compound	system	theory	remark	length of the shortest silicon–nickel bond [angstrom]	max. Si-Ni bond distance [angstrom]	bond length d(Si-Si) [angstrom]	silicon–silicon bond length to the adsorbed species [angstrom]
bare Pnma-NiSi(010) (shortest cell edge along b)	surface Si atom (bonded to 4 Ni and Si, and to Si of the adsorbate; 0.1 Å above the adsorbate-free surface's top heavy atom) beside reacted SiCl4 (split into Cl3Si (on Ni and Si) and Cl (on Si)), areal coverage of 0.89 per square nanometer	r2SCAN+rVV10	the thin slab distorts; the surface is metastable, as it has a lower form; other products may be lower	2.27	2.43	2.48	2.34